Relaxed structures from a DFT study of the gas-phase reaction Hf(MeCp)2(CH3)2 + SiH(NH2)3 → HfH(MeCp)2(CH3) + Si(CH3)(NH2)3; second reactant: a molecular model of a hydride on nitride, surface modeled: silicon nitride

They can include metastable forms and fragments. Learned potentials proposed many of the starting structures.

The products' complex (14 C, 27 H, 1 Hf, 3 N and 1 Si atoms, singlet), relaxed in ωB97X-D3(BJ):
46
pbc="F F F"
Hf -0.719 0.433 -0.472
C -2.319 -1.289 -0.514
H -3.223 -0.966 -1.065
H -1.982 -2.218 -1.013
H -2.67 -1.598 0.489
C 2.94 -1.791 -0.229
H 3.98 -1.945 0.099
H 2.665 -2.63 -0.89
H 2.893 -0.863 -0.813
C -1.647 0.018 2.962
H -2.203 -0.894 2.693
H -0.621 -0.258 3.248
H -2.141 0.445 3.85
C -1.643 1.006 1.827
C -0.632 1.96 1.545
H 0.293 2.085 2.102
C -1.036 2.729 0.427
H -0.463 3.535 -0.029
C -2.323 2.274 0.03
H -2.92 2.666 -0.794
C -2.694 1.219 0.891
H -3.621 0.652 0.844
C 2.135 1.807 -2.206
H 2.059 2.705 -1.576
H 2.844 1.122 -1.722
H 2.555 2.106 -3.181
C 0.791 1.162 -2.39
C 0.523 -0.228 -2.578
H 1.268 -1.023 -2.541
C -0.854 -0.387 -2.858
H -1.365 -1.327 -3.055
C -1.464 0.887 -2.795
H -2.52 1.099 -2.955
C -0.44 1.84 -2.526
H -0.574 2.918 -2.445
N 0.155 -1.573 0.624
H -0.054 -2.297 -0.057
H -0.532 -1.709 1.36
Si 1.812 -1.685 1.247
H 1.052 0.677 0.094
N 2.103 -3.107 2.17
H 1.648 -3.275 3.053
H 2.424 -3.96 1.742
N 1.968 -0.401 2.369
H 1.831 0.526 1.996
H 2.722 -0.444 3.038
